DFT results

With r2SCAN+rVV10, we obtain for K2Hg2CdSe4 [C2/m] a 3p orbital population per K atom (occupied states) of 6.0, a VBM-referenced center of mass of the occupied K 3p partial DOS of -13.82 eV, a 5d orbital population per Hg atom (occupied states) of 10, a VBM-referenced center of mass of the occupied Hg 5d partial DOS of -6.69 eV, a 4d orbital population per Cd atom (occupied states) of 10 and a VBM-referenced center of mass of the occupied Cd 4d partial DOS of -8.41 eV. Calculations on NdIr2Si2 [I4/mmm] with r2SCAN yield a 5d orbital population per Nd atom (occupied states) of 2.3, an occupied Nd 5d band center relative to the Fermi level of -3.16 eV, a 5d orbital population per Ir atom (occupied states) of 8.1, an occupied Ir 5d band center relative to the Fermi level of -3.79 eV, a 3p orbital population per Si atom (occupied states) of 2.8 and an occupied Si 3p band center relative to the Fermi level of -4.47 eV. Calculations on TaCrPt14 [P4/mmm] with r2SCAN yield a 5d orbital population per Ta atom (occupied states) of 3.7, an occupied Ta 5d band center relative to the Fermi level of -4.02 eV, a 3d orbital population per Cr atom (occupied states) of 4.9, an occupied Cr 3d band center relative to the Fermi level of -2.13 eV, a 5d orbital population per Pt atom (occupied states) of 8.9 and an occupied Pt 5d band center relative to the Fermi level of -3.50 eV. With r2SCAN, we obtain for ZrWMo [Imma] a 4d orbital population per Zr atom (occupied states) of 2.9, an occupied Zr 4d band center relative to the Fermi level of -1.70 eV, a 5d orbital population per W atom (occupied states) of 4.9, an occupied W 5d band center relative to the Fermi level of -2.27 eV, a 4d orbital population per Mo atom (occupied states) of 5.3 and an occupied Mo 4d band center relative to the Fermi level of -2.28 eV. Calculations on NaLu(SeO4)2 [C2/m] with r2SCAN yield a 5d orbital population per Lu atom (occupied states) of 1.1, a VBM-referenced center of mass of the occupied Lu 5d partial DOS of -3.42 eV, a 4f orbital population per Lu atom (occupied states) of 14, a VBM-referenced center of mass of the occupied Lu 4f partial DOS of -1.81 eV, a 4p orbital population per Se atom (occupied states) of 1.4 and a VBM-referenced center of mass of the occupied Se 4p partial DOS of -5.42 eV. With r2SCAN+rVV10, we obtain for C16H26Co2O4P2 [P-1] a 3p orbital population per P atom (occupied states) of 2.4, a VBM-referenced center of mass of the occupied P 3p partial DOS of -4.61 eV, a 2p orbital population per O atom (occupied states) of 4.5 and a VBM-referenced center of mass of the occupied O 2p partial DOS of -6.68 eV. With r2SCAN, we obtain for La6Zn5Sn [Cmmm] a 5s orbital population per Sn atom (occupied states) of 1.4, an occupied Sn 5s band center relative to the Fermi level of -7.17 eV, a 5p orbital population per Sn atom (occupied states) of 2.9 and an occupied Sn 5p band center relative to the Fermi level of -1.70 eV. Calculations on RhPt3Cu2 [P4/mmm] with r2SCAN yield a 4d orbital population per Rh atom (occupied states) of 8.2, an occupied Rh 4d band center relative to the Fermi level of -2.84 eV, a 5d orbital population per Pt atom (occupied states) of 9.0, an occupied Pt 5d band center relative to the Fermi level of -3.29 eV, a 3d orbital population per Cu atom (occupied states) of 9.7 and an occupied Cu 3d band center relative to the Fermi level of -2.41 eV. With r2SCAN+rVV10, we obtain for C9H6F3NOS [P21] a 2p orbital population per C atom (occupied states) of 2.6, a VBM-referenced center of mass of the occupied C 2p partial DOS of -5.02 eV, a 1s orbital population per H atom (occupied states) of 0.6, a VBM-referenced center of mass of the occupied H 1s partial DOS of -5.65 eV, a 2p orbital population per O atom (occupied states) of 4.7 and a VBM-referenced center of mass of the occupied O 2p partial DOS of -3.55 eV. With r2SCAN, we obtain for Pd6In2As [P-62m] a 4d orbital population per Pd atom (occupied states) of 9.3, an occupied Pd 4d band center relative to the Fermi level of -2.79 eV, a 5s orbital population per In atom (occupied states) of 1.1, an occupied In 5s band center relative to the Fermi level of -6.11 eV, a 5p orbital population per In atom (occupied states) of 2.0 and an occupied In 5p band center relative to the Fermi level of -3.22 eV. Calculations on BaPdPtSn [R3m] with r2SCAN yield a 5p orbital population per Ba atom (occupied states) of 6.0, an occupied Ba 5p band center relative to the Fermi level of -13.77 eV, a 4d orbital population per Pd atom (occupied states) of 9.5, an occupied Pd 4d band center relative to the Fermi level of -2.96 eV, a 5d orbital population per Pt atom (occupied states) of 9.2 and an occupied Pt 5d band center relative to the Fermi level of -3.10 eV. Calculations on K3CoBr6 [P2_1/c] with r2SCAN+U+rVV10 yield a 3p orbital population per K atom (occupied states) of 6.0, a VBM-referenced center of mass of the occupied K 3p partial DOS of -11.84 eV, a 3d orbital population per Co atom (occupied states) of 7.1, a VBM-referenced center of mass of the occupied Co 3d partial DOS of -4.52 eV, a 4p orbital population per Br atom (occupied states) of 5.6 and a VBM-referenced center of mass of the occupied Br 4p partial DOS of -1.10 eV. With r2SCAN+rVV10, we obtain for Tl2CaNb2O7 [C2/m] a 6s orbital population per Tl atom (occupied states) of 1.8, a VBM-referenced center of mass of the occupied Tl 6s partial DOS of -3.39 eV, a 6p orbital population per Tl atom (occupied states) of 0.6, a VBM-referenced center of mass of the occupied Tl 6p partial DOS of -3.52 eV, a 4d orbital population per Nb atom (occupied states) of 2.5 and a VBM-referenced center of mass of the occupied Nb 4d partial DOS of -4.42 eV. Calculations on Tm15S22 [C2/m] with r2SCAN yield a 5d orbital population per Tm atom (occupied states) of 1.8, a 3p orbital population per S atom (occupied states) of 4.7 and an occupied S 3p band center relative to the Fermi level of -4.24 eV. Calculations on Na3PuSb2Te6 [C2/m] with r2SCAN+rVV10 yield a 6d orbital population per Pu atom (occupied states) of 2.1, a 5f orbital population per Pu atom (occupied states) of 5.4, a VBM-referenced center of mass of the occupied Pu 5f partial DOS of -0.74 eV, a 5s orbital population per Sb atom (occupied states) of 2.0, a VBM-referenced center of mass of the occupied Sb 5s partial DOS of -8.46 eV and a 5p orbital population per Sb atom (occupied states) of 2.6. Calculations on Ni13Pt2 [P-1] with r2SCAN yield a 3d orbital population per Ni atom (occupied states) of 8.8, an occupied Ni 3d band center relative to the Fermi level of -2.25 eV, a 5d orbital population per Pt atom (occupied states) of 9.0 and an occupied Pt 5d band center relative to the Fermi level of -4.08 eV. Calculations on Mn3Pd5 [P4/mmm] with r2SCAN yield a 3d orbital population per Mn atom (occupied states) of 5.4, an occupied Mn 3d band center relative to the Fermi level of -3.40 eV, a 4d orbital population per Pd atom (occupied states) of 9.4 and an occupied Pd 4d band center relative to the Fermi level of -2.99 eV. With r2SCAN, we obtain for Rb2Cu3AcF12 [R-3m] a 4p orbital population per Rb atom (occupied states) of 6.0, an occupied Rb 4p band center relative to the Fermi level of -9.25 eV, a 3d orbital population per Cu atom (occupied states) of 8.9, an occupied Cu 3d band center relative to the Fermi level of -3.18 eV, a 6d orbital population per Ac atom (occupied states) of 0.8 and an occupied Ac 6d band center relative to the Fermi level of -4.64 eV. Calculations on Ir3Ge2P2 [P2_1/c] with r2SCAN yield a 3p orbital population per P atom (occupied states) of 3.3 and an occupied P 3p band center relative to the Fermi level of -4.93 eV. With r2SCAN, we obtain for Y3CoSi3 [C2/m] a 4d orbital population per Y atom (occupied states) of 2.2, an occupied Y 4d band center relative to the Fermi level of -2.29 eV, a 3d orbital population per Co atom (occupied states) of 7.9, an occupied Co 3d band center relative to the Fermi level of -1.99 eV, a 3p orbital population per Si atom (occupied states) of 3.0 and an occupied Si 3p band center relative to the Fermi level of -2.93 eV. Calculations on YMg2Pd4In [R-3m] with r2SCAN yield a 5p orbital population per In atom (occupied states) of 2.7 and an occupied In 5p band center relative to the Fermi level of -3.07 eV. Calculations on Ba2Zn3Sb2O2 [I4/mmm] with r2SCAN yield a 5p orbital population per Sb atom (occupied states) of 4.6, an occupied Sb 5p band center relative to the Fermi level of -2.64 eV, a 2p orbital population per O atom (occupied states) of 5.3 and an occupied O 2p band center relative to the Fermi level of -3.41 eV. Calculations on Ac4RhPtBr2 [P2/m] with r2SCAN+rVV10 yield a 6d orbital population per Ac atom (occupied states) of 2.0, an occupied Ac 6d band center relative to the Fermi level of -2.64 eV, a 5f orbital population per Ac atom (occupied states) of 0.3, an occupied Ac 5f band center relative to the Fermi level of -3.07 eV, a 4d orbital population per Rh atom (occupied states) of 8.3 and an occupied Rh 4d band center relative to the Fermi level of -2.80 eV. With r2SCAN, we obtain for Na2Mg3Cl8 [R-3m] a 3p orbital population per Cl atom (occupied states) of 5.8 and a VBM-referenced center of mass of the occupied Cl 3p partial DOS of -1.30 eV.